First-principles data

* gas-phase ion-pair formation e⁻ + IrCp(C2Me2)(CO) → IrCp(CO)⁻ + MeC≡CMe⁺ + e⁻, C2Me2: 2-butyne: r²SCAN-D4//ωB97X-D3(BJ) (remark: not checked against measurements) 0 K thermochemical limit for the reaction 9.93 eV
* Ti⁺ production in the gas phase through e⁻ + TiCl → Ti⁺ + Cl + 2e⁻: CCSD(T)//ωB97X-D3(BJ) (remark: not checked against measurements) 0 K thermochemical limit for the reaction 11.31 eV
* the gas-phase ion-pair formation e⁻ + c-C4F8 → c-C4F7⁺ + F⁻ + e⁻, parent molecule: octafluorocyclobutane: r²SCAN-D4//ωB97X-D3(BJ) (remark: not checked against measurements) 0 K thermochemical limit for the reaction 11.57 eV
* gas-phase dissociative ionization e⁻ + GeMe2(OH)2 → GeMe(OH)2⁺ + CH3 + 2 e⁻: B2GP-PLYP-D3(BJ)//ωB97X-D3(BJ) (remark: not checked against measurements) 0 K thermochemical limit for the reaction 10.28 eV
* ionizing electron–Si₂H₅Cl collision in the gas phase that yields the SiH₂Cl cation, a neutral SiH₃ fragment and 2 free electrons, parent molecule: chlorodisilane: ωB97M-V//ωB97X-D3(BJ) (remark: not checked against measurements) 0 K thermochemical limit for the reaction 11.03 eV
* SbOCl⁺ + O + 2e⁻ channel in electron ionization of gaseous SbO₂Cl: r²SCAN-D4//ωB97X-D3(BJ) (remark: not checked against measurements) 0 K thermochemical limit for the reaction 12.22 eV
* gas-phase dissociative electron attachment e⁻ + ZrCl3(NEt2) → ZrCl3 + NEt2⁻: ωB97M-V//ωB97X-D3(BJ) (remark: not checked against measurements) 0 K thermochemical limit for the reaction 3.18 eV
* gas-phase dissociative ionization e⁻ + SiMe3(SH) → SiMe3⁺ + SH + 2 e⁻: ωB97M-V//ωB97X-D3(BJ) (remark: not checked against measurements) 0 K thermochemical limit for the reaction 10.17 eV